Calculations on orthorhombic BeSe$_{2}$Zn (Pmc2$_{1}$) with r²SCANh yield a computed direct gap E$_{g}$^dir of 3.59 eV, a theoretical density of 4.87 g cm⁻³ and an energy relative to competing phases of 24 meV atom⁻¹.

With r2SCAN, we obtain for triclinic BeLi$_{2}$O$_{4}$Sr$_{2}$ (P$\bar{1}$) a computed direct gap E$_{g}$^dir of 5.07 eV.

With r²SCANh, we obtain for triclinic O$_{4}$Rb$_{4}$Sn (P$\bar{1}$) a computed direct gap E$_{g}$^dir of 3.71 eV, a computed band gap including spin-orbit coupling of 3.65 eV, a theoretical density of 4.31 g cm⁻³ and an energy relative to competing phases of -79 meV atom⁻¹.

With HSEsol, we obtain for orthorhombic zirconium dichloride (ZrCl$_{2}$) (Pnma) a computed direct gap E$_{g}$^dir of 1.05 eV, a theoretical density of 3.76 g cm⁻³ and an energy relative to competing phases of 59 meV atom⁻¹.

With r²SCANh, we obtain for tetragonal HfLi$_{2}$MgO$_{4}$ (I$\bar{4}$m2) a computed direct gap E$_{g}$^dir of 5.25 eV, a computed band gap including spin-orbit coupling of 5.07 eV, a theoretical density of 5.98 g cm⁻³ and an energy relative to competing phases of 13 meV atom⁻¹.

With HSE06, we obtain for monoclinic B$_{6}$CuSi (C2/m) a computed direct gap E$_{g}$^dir of 1.54 eV.

With HSE06, we obtain for orthorhombic nitrosyl chloride (NOCl) (Pnma) a computed direct gap E$_{g}$^dir of 3.23 eV.

Calculations on tetragonal CrCsO2 (#82) with HSE06 yield a computed direct gap E$_{g}$^dir of 0.91 eV.

Calculations on monoclinic BrCl$_{2}$Cr (C2/m) with r²SCAN+U+rVV10 yield a computed direct gap E$_{g}$^dir of 2.34 eV.

Calculations on ScHf3N5 (Cm) with HSE06 yield a computed direct gap E$_{g}$^dir of 2.62 eV.

With HSE06, we obtain for cubic calcium sulfate (CaSO$_{4}$) (P$\bar{4}$3m) a computed direct gap E$_{g}$^dir of 7.91 eV.

Calculations on beta-pentalithium aluminate with HSE06 yield a computed direct gap E$_{g}$^dir of 6.81 eV.

Calculations on CsSbF6 (R-3) with HSE06 yield a computed direct gap E$_{g}$^dir of 7.88 eV, a theoretical density of 3.85 g cm⁻³ and an energy relative to competing phases of -103 meV atom⁻¹.

With HSE06, we obtain for stannite CuInMn$_{2}$Se$_{4}$ a computed direct gap E$_{g}$^dir of 1.90 eV.

Calculations on BaCuScTeS2 (Cmcm) with HSE06 yield a computed direct gap E$_{g}$^dir of 1.04 eV.

With HSE06, we obtain for orthorhombic BaI$_{3}$Sr (Cmc2$_{1}$) a computed direct gap E$_{g}$^dir of 1.01 eV.

With HSE06, we obtain for Pb2HgF6 (P-62c) a computed direct gap E$_{g}$^dir of 4.24 eV.

Calculations on orthorhombic Br$_{4}$Na$_{2}$Ni (Cmmm) with HSE06 yield a computed direct gap E$_{g}$^dir of 3.79 eV.

With HSE06, we obtain for ZnBe2N2 (P-3m1) a computed direct gap E$_{g}$^dir of 5.11 eV, a theoretical density of 4.85 g cm⁻³ and an energy relative to competing phases of 102 meV atom⁻¹.

Calculations on monoclinic AsBiFr$_{2}$Sr$_{2}$ (P2$_{1}$/m) with HSE06 yield a computed direct gap E$_{g}$^dir of 1.49 eV.

With r²SCAN+rVV10, we obtain for monoclinic CrCuF$_{6}$Rb (C2) a computed direct gap E$_{g}$^dir of 1.01 eV.

Calculations on monoclinic Cl$_{2}$O$_{2}$Ta (C2/c) with HSE06 yield a computed direct gap E$_{g}$^dir of 2.43 eV.

Experimentally, PbSe (rocksalt, Fm-3m) has a smallest direct gap of 0.29 eV (300 K). With r²SCAN+rVV10, we obtain for PbSe (I4/m) a computed direct gap E$_{g}$^dir of 1.36 eV.

Calculations on Pt2TeI2 (I-4m2) with HSE06 yield a computed direct gap E$_{g}$^dir of 1.99 eV.

With r2SCAN, we obtain for tetragonal Cs2F6NaSc (#123) a computed direct gap E$_{g}$^dir of 5.53 eV.

Calculations on marcasite iron disulfide (Pnnm) (nonmagnetic calculation) with PBE yield a computed direct gap E$_{g}$^dir of 1.14 eV.

Calculations on orthorhombic Cs$_{2}$MgSn (Cmcm) with HSE06 yield a computed direct gap E$_{g}$^dir of 0.68 eV and a theoretical density of 3.50 g cm⁻³.

In the lab, Sr2TiO4 (I4/mmm) shows a density of 4.7 g/cm³. Calculations on layered perovskite strontium orthotitanate with r²SCANh yield a computed direct gap E$_{g}$^dir of 3.47 eV, a theoretical density of 5.05 g cm⁻³ and an energy relative to competing phases of -11 meV atom⁻¹.

Calculations on tetragonal Bi$_{2}$ClEuO$_{4}$ (P4/mmm) with r²SCAN+rVV10 yield a computed direct gap E$_{g}$^dir of 0.79 eV.

Calculations on RaCu2SnTe4 (I222) with HSE06 yield a computed direct gap E$_{g}$^dir of 0.74 eV.

With r²SCAN+U, we obtain for trigonal F$_{6}$InNi (P312) a computed direct gap E$_{g}$^dir of 1.79 eV.

Calculations on hexagonal calcium hydroxide bromide (Ca(OH)Br) (P6$_{3}$mc) with HSE06 yield a computed direct gap E$_{g}$^dir of 5.80 eV.